| Compound | Case | Method | Mean Bader charge of Mg [e] | Mean Bader charge of Hf [e] | Mean Bader charge of Zr [e] | Mean Bader charge of W [e] | Mean Bader charge of O [e] |
|---|---|---|---|---|---|---|---|
| (Mg, W):Hf0.5Zr0.5O2, antipolar orthorhombic Pbca, Mg/(all cations) = 3.12%, W/(all cations) = 3.12% | cell and ions relaxed to zero stress, single Hf15Zr15MgWO64 SQS cell | r2SCAN+rVV10 | 1.78 | 2.73 | 2.69 | 3.14 | -1.35 |